DFT results

crystal  space group  theory  result
Ba2RhAu  P6_3/mmc  r2SCAN+rVV10  formation energy -0.39 eV atom⁻¹
AgZn2GaSe4  I-42m  DFT-HSE06  calculated minimum direct band gap 1.77 eV; volumetric mass density 5.37 g/cm³; E_hull (compound itself excluded from the hull) 8 meV per atom